First-principles data

Compound  Symmetry  Method  Result
LaNi2Ga5  Immm  r2SCAN meta-GGA  partial DOS of La 5d states at E_F per eV and La atom 0.40; partial DOS of La 4f states at E_F per eV and La atom 0.11; partial DOS of Ni 3d states at E_F per eV and Ni atom 0.35; partial DOS of Ga 4s states at E_F per eV and Ga atom 0.036; partial DOS of Ga 4p states at E_F per eV and Ga atom 0.21
SrCaCuSi3  Fmmm  r2SCAN meta-GGA  partial DOS of Sr 4d states at E_F per eV and Sr atom 0.14; partial DOS of Ca 3d states at E_F per eV and Ca atom 0.16; partial DOS of Cu 3d states at E_F per eV and Cu atom 0.036; partial DOS of Si 3p states at E_F per eV and Si atom 0.14
V2AlC  R-3m  r2SCAN meta-GGA  partial DOS of V 3d states at E_F per eV and V atom 1.45; partial DOS of Al 3p states at E_F per eV and Al atom 0.17; partial DOS of C 2p states at E_F per eV and C atom 0.096
BaPdIn3  I4mm  r2SCAN meta-GGA  partial DOS of Ba 5d states at E_F per eV and Ba atom 0.56; partial DOS of Pd 4d states at E_F per eV and Pd atom 0.23; partial DOS of In 5s states at E_F per eV and In atom 0.063; partial DOS of In 5p states at E_F per eV and In atom 0.44
LaRh2As2  P4/nmm  r2SCAN meta-GGA  partial DOS of La 5d states at E_F per eV and La atom 0.54; partial DOS of La 4f states at E_F per eV and La atom 0.097; partial DOS of Rh 4d states at E_F per eV and Rh atom 0.56; partial DOS of As 4s states at E_F per eV and As atom 0.038; partial DOS of As 4p states at E_F per eV and As atom 0.31
SrFeNiAs2  I-4m2  r2SCAN meta-GGA  partial DOS of Sr 4d states at E_F per eV and Sr atom 0.21; partial DOS of Fe 3d states at E_F per eV and Fe atom 0.65; partial DOS of Ni 3d states at E_F per eV and Ni atom 0.66; partial DOS of As 4s states at E_F per eV and As atom 0.016; partial DOS of As 4p states at E_F per eV and As atom 0.33
BaFeIrP2  I-4m2  r2SCAN meta-GGA  partial DOS of Ba 5d states at E_F per eV and Ba atom 0.54; partial DOS of Fe 3d states at E_F per eV and Fe atom 1.25; partial DOS of Ir 5d states at E_F per eV and Ir atom 0.68; partial DOS of P 3p states at E_F per eV and P atom 0.32
TiFe4Si2  P42/mnm  r2SCAN meta-GGA  partial DOS of Ti 3d states at E_F per eV and Ti atom 0.65; partial DOS of Fe 3d states at E_F per eV and Fe atom 0.73; partial DOS of Si 3p states at E_F per eV and Si atom 0.18
Au13Al5  C2/m  r2SCAN meta-GGA  partial DOS of Au 5d states at E_F per eV and Au atom 0.080; partial DOS of Al 3p states at E_F per eV and Al atom 0.33
Au5In2Sb2  P-1  r2SCAN meta-GGA  partial DOS of Au 5d states at E_F per eV and Au atom 0.084; partial DOS of In 5s states at E_F per eV and In atom 0.13; partial DOS of In 5p states at E_F per eV and In atom 0.36; partial DOS of Sb 5s states at E_F per eV and Sb atom 0.052; partial DOS of Sb 5p states at E_F per eV and Sb atom 0.59
CuZn2  Cmcm  r2SCAN meta-GGA  partial DOS of Cu 3d states at E_F per eV and Cu atom 0.069; partial DOS of Zn 3d states at E_F per eV and Zn atom 0.007
RhInGa3  P1  r2SCAN meta-GGA  partial DOS of Rh 4d states at E_F per eV and Rh atom 0.32; partial DOS of In 5s states at E_F per eV and In atom 0.046; partial DOS of In 5p states at E_F per eV and In atom 0.25; partial DOS of Ga 4s states at E_F per eV and Ga atom 0.041; partial DOS of Ga 4p states at E_F per eV and Ga atom 0.24
anti-ThCr2Si2-type La2BiO2  -  r2SCAN meta-GGA  partial DOS of La 5d states at E_F per eV and La atom 0.063; partial DOS of La 4f states at E_F per eV and La atom 0.020; partial DOS of Bi 6s states at E_F per eV and Bi atom 0.011; partial DOS of Bi 6p states at E_F per eV and Bi atom 0.54; partial DOS of O 2p states at E_F per eV and O atom 0.011
Y3CuZn3  C2/m  r2SCAN meta-GGA  partial DOS of Y 4d states at E_F per eV and Y atom 0.94; partial DOS of Cu 3d states at E_F per eV and Cu atom 0.084; partial DOS of Zn 3d states at E_F per eV and Zn atom 0.011
BaCa4Rh  C2/c  r2SCAN meta-GGA  partial DOS of Ba 5d states at E_F per eV and Ba atom 1.16; partial DOS of Ca 3d states at E_F per eV and Ca atom 0.39; partial DOS of Rh 4d states at E_F per eV and Rh atom 0.12
BaSrAg3  Cmcm  r2SCAN meta-GGA  partial DOS of Ba 5d states at E_F per eV and Ba atom 0.63; partial DOS of Sr 4d states at E_F per eV and Sr atom 0.60; partial DOS of Ag 4d states at E_F per eV and Ag atom 0.025
ZrI3  P63/mcm  r²SCAN+rVV10  partial DOS of Zr 4d states at E_F per eV and Zr atom 1.05; partial DOS of I 5p states at E_F per eV and I atom 0.090
Sc2Ru3Al  P63/mmc  r2SCAN meta-GGA  partial DOS of Sc 3d states at E_F per eV and Sc atom 0.56; partial DOS of Ru 4d states at E_F per eV and Ru atom 0.66; partial DOS of Al 3p states at E_F per eV and Al atom 0.29
Sc7Rh2Bi2  Imm2  r2SCAN meta-GGA  partial DOS of Sc 3d states at E_F per eV and Sc atom 0.79; partial DOS of Rh 4d states at E_F per eV and Rh atom 0.17; partial DOS of Bi 6s states at E_F per eV and Bi atom 0.013; partial DOS of Bi 6p states at E_F per eV and Bi atom 0.29
Ca2PdIn3  Pmm2  r2SCAN meta-GGA  partial DOS of Ca 3d states at E_F per eV and Ca atom 0.30; partial DOS of Pd 4d states at E_F per eV and Pd atom 0.20; partial DOS of In 5s states at E_F per eV and In atom 0.033; partial DOS of In 5p states at E_F per eV and In atom 0.44
Ba2PdGa4Ge3  P-4m2  r2SCAN meta-GGA  partial DOS of Ba 5d states at E_F per eV and Ba atom 0.38; partial DOS of Pd 4d states at E_F per eV and Pd atom 0.18; partial DOS of Ga 4s states at E_F per eV and Ga atom 0.094; partial DOS of Ga 4p states at E_F per eV and Ga atom 0.26; partial DOS of Ge 4s states at E_F per eV and Ge atom 0.058; partial DOS of Ge 4p states at E_F per eV and Ge atom 0.16
UAl2Si  P4/mmm  r2SCAN meta-GGA  partial DOS of U 6d states at E_F per eV and U atom 0.33; partial DOS of U 5f states at E_F per eV and U atom 1.18; partial DOS of Al 3p states at E_F per eV and Al atom 0.16; partial DOS of Si 3p states at E_F per eV and Si atom 0.16
Hf2ZrTi3N6  C2/m  r2SCAN meta-GGA  partial DOS of Hf 5d states at E_F per eV and Hf atom 0.32; partial DOS of Zr 4d states at E_F per eV and Zr atom 0.39; partial DOS of Ti 3d states at E_F per eV and Ti atom 0.94; partial DOS of N 2p states at E_F per eV and N atom 0.10
Pt7InSb2  I4/mmm  r2SCAN meta-GGA  partial DOS of Pt 5d states at E_F per eV and Pt atom 0.23; partial DOS of In 5s states at E_F per eV and In atom 0.096; partial DOS of In 5p states at E_F per eV and In atom 0.15; partial DOS of Sb 5s states at E_F per eV and Sb atom 0.030; partial DOS of Sb 5p states at E_F per eV and Sb atom 0.27